- (101) surface of α-cristobalite SiO2 with 4.9 Q³ silanols/nm², band of the symmetric C-H stretch of CH3 bonded to O (3 modes per cell) at the reacting site after the step O-H* + Hf(OMe)4 → O-Hf(OMe)3* + MeOH, cell area 1.6 nm²: rev-vdW-DF2 (remark: such values missed their lab check in r2SCAN+rVV10; the product may have lower forms) harmonic freq. (intensity-weighted avg.) 2908 cm⁻¹
- Si(110) covered with hydrogen except at the reacting site, band of the symmetric C-H stretch of CH3 bonded to Si (one mode per cell) at the reacting site after the step SiH3CH3(g) → SiH2CH3* + H* (at two bonded surface atoms (bare Si and bare Si)), cell area 1.3 nm²: GGA-PBEsol (remark: the product may have lower forms) band position (harmonic approximation) 2954 cm⁻¹
- monoclinic HfO2 (space group P21/c, no. 14), C_O–Si_Hf complex, charge +3, at a 3-fold site of O, C1 symmetry, local vibrational mode: the highest of 2, mainly a stretch of O-C: RPBE at r2SCAN's lattice (remark: its lab check passed, but had no case like this) harmonic wavenumber ν̃ 1244 cm⁻¹